Simulation summary

We ran r2SCAN and r2SCAN+rVV10 on BaGeAs<sub>2</sub> in I-42d and found that its ε<sub>∞</sub> is 11.0, its lattice contribution to the static dielectric constant is 7.20, its refractive index is 3.32, its optical anisotropy Δn is 0.300, its electronic zero-frequency reflectivity R(0) is 0.288 and its electronic polarizability is 20.5 Å³ per formula unit. We ran HSE06 + spin-orbit coupling on holes in HP-KB3O5 in C2/c (remark: The holes are so heavy that they may hop rather than move in bands, which the calculation assumes) and found that its 900 K Seebeck coefficient when doped to 1e+18 carriers per cubic centimeter is 783 uV/K, its 900 K Seebeck coefficient when doped to 1e+19 carriers per cubic centimeter is 585 uV/K, its 900 K Seebeck coefficient when doped to 1e+20 carriers per cubic centimeter is 386 uV/K and its 900 K Seebeck coefficient when doped to 1e+21 carriers per cubic centimeter is 186 uV/K. When electrons in InAl3As4 in P-43m is calculated with r2SCAN + spin-orbit coupling, the largest ratio of power factor to scattering time at 300 K is 11 ×10¹⁰ W/(m K² s), the largest ratio of power factor to scattering time at 600 K is 40 ×10¹⁰ W/(m K² s) and the largest ratio of power factor to scattering time at 900 K is 85 ×10¹⁰ W/(m K² s). When BiF<sub>5</sub> in C2/c is calculated with r2SCAN and r2SCAN+rVV10, the ε<sub>∞</sub> is 2.55, the lattice contribution to the static dielectric constant is 4.20, the refractive index is 1.60, the optical anisotropy Δn is 0.034, the electronic zero-frequency reflectivity R(0) is 0.053 and the electronic polarizability is 6.95 Å³ per formula unit. When mobile electrons in BiTeS in C2/m is calculated with r2SCAN + spin-orbit coupling (remark: The undoped crystal's own electrons and holes change the coefficient by 10 μV/K or more up to 10²⁰ per cm³ at 300 K, up to 10²⁰ at 600 K and up to 10²⁰ at 900 K, and the second set's often at heavier doping and lower temperature too. Those values hang on the overlap, and on giving electrons and holes the same relaxation time. r2SCAN can close a real gap. HSE06 gives these bands no gap), the 600 K Seebeck coefficient when doped to 1e+18 carriers per cubic centimeter is -111 uV/K, the 600 K Seebeck coefficient when doped to 1e+19 carriers per cubic centimeter is -112 uV/K, the 600 K Seebeck coefficient when doped to 1e+20 carriers per cubic centimeter is -115 uV/K and the 600 K Seebeck coefficient when doped to 1e+21 carriers per cubic centimeter is -26 uV/K. When free holes in stillwellite-type CaBPO<sub>5</sub> is calculated with HSE06 + spin-orbit coupling, the 600 K Seebeck coefficient when doped to 1e+18 carriers per cubic centimeter is 724 uV/K, the 600 K Seebeck coefficient when doped to 1e+19 carriers per cubic centimeter is 525 uV/K, the 600 K Seebeck coefficient when doped to 1e+20 carriers per cubic centimeter is 327 uV/K and the 600 K Seebeck coefficient when doped to 1e+21 carriers per cubic centimeter is 126 uV/K. We ran r2SCAN meta-GGA on AgNaF<sub>4</sub> in I4/mcm and found that its isochoric specific heat capacity (298 K) is 0.619 J g⁻¹ K⁻¹. When Sn<sub>3</sub>Pt<sub>2</sub> in P6<sub>3</sub>/mmc is calculated with PBEsol + spin-orbit coupling, the plasma energy ħω_p along a is 5.8 eV and the c-axis plasma frequency is 3.2 eV. When SrCr2(P2O7)2 in P-1 is calculated with r2SCAN+U and HSE06, the frequency ω of the strongest infrared-active mode is 988 cm-1, the I<sub>IR</sub> of the strongest band is 3503 km/mol, the total infrared intensity is 18355 km/mol and the wavenumber of the highest-lying longitudinal polar phonon is 1282 cm-1. We ran r2SCAN+U on Mn<sub>3</sub>MgO<sub>7</sub> in R-3 (300 K) and found that its Λ<sub>median</sub> of heat-carrying phonons is 150 nm, its median group velocity of heat-carrying phonons is 4.7 km/s and its median lifetime of heat-carrying phonons is 28 ps. When GdBiO3 in R-3 (at 300 K) is calculated with r2SCAN meta-GGA, the 50% quantile of the κ<sub>L</sub>-weighted phonon frequency distribution for a 100 nm grain size is 51 cm-1 and the 90% quantile of the κ<sub>L</sub>-weighted phonon frequency distribution for a 100 nm grain size is 263 cm-1. We ran r2SCAN meta-GGA on Zn<sub>2</sub>Sr<sub>2</sub>As<sub>3</sub> in C2/m and found that its static k value is 18.7.